First-principles data

According to r²SCAN, an O atom (bonded to 3 Ga at 1.85 to 2.06 Å) in amorphous Ga-Zn oxide (Ga:Zn = 5:1) (defect-free, quenched sample 5) (remark: such values missed their lab check; a learned potential made the glass) has a quadrupole coupling C_Q of ¹⁷O of 4.91 MHz and a field-gradient asymmetry η of 0.88. At the GGA-PBEsol level, the band of the bend of OH bonded to Si (mixed with the Si-O stretch of OH bonded to Si; motion of the slab's own bonds; the lower in wavenumber of 2 such; one mode per cell) at the reacting site after the step O-H* + Hf(MeCp)2Me(OMe) → O-Hf(MeCp)Me(OMe)* + MeCpH on OH-terminated α-cristobalite SiO2(101) with 4.9 single Si-OH groups per nm² (1.6 nm² supercell) (remark: such values missed their lab check in r2SCAN+rVV10; the product may have lower forms) shows a harmonic wavenumber of 962 cm-1.